Q: What does r2SCAN+rVV10 give for the 119Sn nuclear gamma resonance (NGR) spectrum of monoclinic Sn3Hg2S8 (space group C2/m)?
A: The average Mössbauer isomer shift (IS) referenced to CaSnO3 or SnO2 is 1.15 mm/s.

Q: What does r2SCAN give for the 119Sn Mössbauer spectrum of La6MnSn2S14 (space group P3)?
A: The average Mössbauer isomer shift (IS) referenced to CaSnO3 or SnO2 is 1.32 mm/s.

Q: What does r2SCAN give for the 119Sn Mössbauer spectrum of Sn4O(PO4)2 (space group P-1)?
A: The average Mössbauer isomer shift (IS) referenced to CaSnO3 or SnO2 is 2.97 mm/s.

Q: What does r2SCAN give for the 119Sn nuclear gamma resonance (NGR) spectrum of tetragonal Sn3Rh4NiSr2 (space group P-4m2)?
A: The average Mössbauer isomer shift (IS) referenced to CaSnO3 or SnO2 is 1.74 mm/s.

Q: What does r2SCAN give for the 119Sn nuclear gamma resonance (NGR) spectrum of monoclinic BiSn5In7 (space group Cm)?
A: The average Mössbauer isomer shift (IS) referenced to CaSnO3 or SnO2 is 2.56 mm/s.

Task: estimate the r2SCAN result for the 119Sn nuclear gamma resonance (NGR) spectrum of orthorhombic Sn4Ca4Ba3 (space group Immm).
Answer: average Mössbauer isomer shift (IS) referenced to CaSnO3 or SnO2 1.85 mm/s

Task: estimate the r2SCAN result for the 119Sn Mössbauer spectrum of Sr3GaSn3 (space group C2/m).
Answer: average Mössbauer isomer shift (IS) referenced to CaSnO3 or SnO2 2.05 mm/s

Task: estimate the r2SCAN result for the 119Sn Mössbauer spectrum of BaAg5Sn7 (space group Imm2).
Answer: average Mössbauer isomer shift (IS) referenced to CaSnO3 or SnO2 2.62 mm/s

Q: What does r2SCAN+rVV10 give for the 119Sn nuclear gamma resonance (NGR) spectrum of orthorhombic Sn4OSe3 (space group Pmn21)?
A: The average Mössbauer isomer shift (IS) referenced to CaSnO3 or SnO2 is 3.08 mm/s.

Q: What does r2SCAN give for the 119Sn nuclear gamma resonance (NGR) spectrum of orthorhombic Sn3Zn2Ba2 (space group Cmcm)?
A: The average Mössbauer isomer shift (IS) referenced to CaSnO3 or SnO2 is 2.04 mm/s.

Q: What does r2SCAN give for the 119Sn nuclear gamma resonance (NGR) spectrum of orthorhombic Sn6IrY2 (space group Cmmm)?
A: The average Mössbauer isomer shift (IS) referenced to CaSnO3 or SnO2 is 2.03 mm/s.

Q: What does r2SCAN give for the 119Sn nuclear gamma resonance (NGR) spectrum of tetragonal BiSn3Pt4Ba2 (space group P-4m2)?
A: The average Mössbauer isomer shift (IS) referenced to CaSnO3 or SnO2 is 1.86 mm/s.

Task: estimate the r2SCAN result for the 119Sn nuclear gamma resonance (NGR) spectrum of tetragonal Sn3AuIr4La2 (space group P-4m2).
Answer: average Mössbauer isomer shift (IS) referenced to CaSnO3 or SnO2 1.57 mm/s

Q: What does r2SCAN give for the 119Sn nuclear gamma resonance (NGR) spectrum of monoclinic Sn2RuSc2 (space group C2/m)?
A: The average Mössbauer isomer shift (IS) referenced to CaSnO3 or SnO2 is 1.77 mm/s.

Task: estimate the r2SCAN result for the 119Sn nuclear gamma resonance (NGR) spectrum of kagome Sn2Fe3 (space group R-3m).
Answer: average Mössbauer isomer shift (IS) referenced to CaSnO3 or SnO2 1.83 mm/s

Task: estimate the r2SCAN result for the 119Sn nuclear gamma resonance (NGR) spectrum of hexagonal Sn4Mn6YGe2 (space group P6/mmm).
Answer: average Mössbauer isomer shift (IS) referenced to CaSnO3 or SnO2 1.98 mm/s

Task: estimate the r2SCAN+rVV10 result for the 119Sn nuclear gamma resonance (NGR) spectrum of monoclinic Sn5Te6 (space group C2/m).
Answer: average Mössbauer isomer shift (IS) referenced to CaSnO3 or SnO2 3.09 mm/s

Task: estimate the r2SCAN result for the 119Sn nuclear gamma resonance (NGR) spectrum of orthorhombic Sn2RhCe (space group Cmcm).
Answer: average Mössbauer isomer shift (IS) referenced to CaSnO3 or SnO2 1.86 mm/s

Task: estimate the r2SCAN+rVV10 result for the 119Sn nuclear gamma resonance (NGR) spectrum of monoclinic Sn2SCl2 (space group P21/m).
Answer: average Mössbauer isomer shift (IS) referenced to CaSnO3 or SnO2 3.45 mm/s

Q: What does r2SCAN give for the 119Sn nuclear gamma resonance (NGR) spectrum of hexagonal Sn6SiO8 (space group P63mc)?
A: The average Mössbauer isomer shift (IS) referenced to CaSnO3 or SnO2 is 2.88 mm/s.

Q: What does r2SCAN give for the 119Sn nuclear gamma resonance (NGR) spectrum of orthorhombic SnAuEu (space group Imm2)?
A: The average Mössbauer isomer shift (IS) referenced to CaSnO3 or SnO2 is 1.86 mm/s.

Q: What does r2SCAN give for the 119Sn nuclear gamma resonance (NGR) spectrum of rhombohedral Sn3Rh2S3 (space group R-3)?
A: The average Mössbauer isomer shift (IS) referenced to CaSnO3 or SnO2 is 2.18 mm/s.

Task: estimate the r2SCAN result for the 119Sn nuclear gamma resonance (NGR) spectrum of tetragonal BiSn3Pd4La2 (space group P-4m2).
Answer: average Mössbauer isomer shift (IS) referenced to CaSnO3 or SnO2 1.80 mm/s

Q: What does r2SCAN give for the 119Sn nuclear gamma resonance (NGR) spectrum of orthorhombic Sn5Ti6?
A: The average Mössbauer isomer shift (IS) referenced to CaSnO3 or SnO2 is 1.85 mm/s.

Q: What does r2SCAN give for the 119Sn nuclear gamma resonance (NGR) spectrum of monoclinic Sn4Zn4La3 (space group C2/m)?
A: The average Mössbauer isomer shift (IS) referenced to CaSnO3 or SnO2 is 1.80 mm/s.

Q: What does r2SCAN+rVV10 give for the 119Sn Mössbauer spectrum of SnSeCl (space group P-1)?
A: The average Mössbauer isomer shift (IS) referenced to CaSnO3 or SnO2 is 2.64 mm/s.

Task: estimate the r2SCAN result for the 119Sn nuclear gamma resonance (NGR) spectrum of orthorhombic Sn4MgY4 (space group Pnma).
Answer: average Mössbauer isomer shift (IS) referenced to CaSnO3 or SnO2 1.86 mm/s

Task: estimate the r2SCAN result for the 119Sn nuclear gamma resonance (NGR) spectrum of monoclinic Sn3Ni2Ca3 (space group C2/m).
Answer: average Mössbauer isomer shift (IS) referenced to CaSnO3 or SnO2 1.99 mm/s

Task: estimate the r2SCAN result for the 119Sn nuclear gamma resonance (NGR) spectrum of tetragonal Sn2MgCe (space group I-42m).
Answer: average Mössbauer isomer shift (IS) referenced to CaSnO3 or SnO2 2.08 mm/s

Q: What does r2SCAN give for the 119Sn Mössbauer spectrum of Mn3Sn3Te2O16 (space group Cm)?
A: The average Mössbauer isomer shift (IS) referenced to CaSnO3 or SnO2 is 0.25 mm/s.

Task: estimate the r2SCAN result for the 119Sn nuclear gamma resonance (NGR) spectrum of tetragonal Sn3ZnNi4La2 (space group P-4m2).
Answer: average Mössbauer isomer shift (IS) referenced to CaSnO3 or SnO2 1.70 mm/s

Task: estimate the r2SCAN result for the 119Sn Mössbauer spectrum of LaRhPdSn2 (space group P21/m).
Answer: average Mössbauer isomer shift (IS) referenced to CaSnO3 or SnO2 1.70 mm/s